First-principles data

With PBEsol ΔSCF on r²SCAN+rVV10 geometries, we obtain for a surface Hf atom (bonded to 6 O, and to O of the adsorbate; 1.5 Å below the adsorbate-free surface's top heavy atom; one of 2 alike) beside intact adsorbed acetylacetone (enol) on hydroxylated monoclinic HfO2 (-111) facet with 2.3 terminal OH and 2.3 μ-OH groups per nm² (coverage 0.76 per nm²) (remark: its lab check passed, but had no case like this; its calibration, in a metal, may not carry over; at best metastable, as a reacted form is lower; a bond of the surface opens; less sure for a transition metal in a compound) a Hf 4f7/2 core-level binding energy (CLBE, from the surface's pre-adsorption vacuum level, aligned to one measured peak) of 21.00 eV.

Calculations on a Hf atom (bonded to 4 O, and to N of the surface) of intact adsorbed Hf(OEt)4 on β-Si3N4(0001) surface with 6.0 NH2 and 6.0 NH groups per nm² (coverage 0.67 per nm²) with r²SCAN ΔSCF on r²SCAN+rVV10 geometries (remark: its lab check passed, but had no case like this; its calibration, in a metal, may not carry over; less sure for a transition metal in a compound) yield a Hf 4f7/2 core-level binding energy (CLBE, from the surface's pre-adsorption vacuum level, aligned to one measured peak) of 20.10 eV.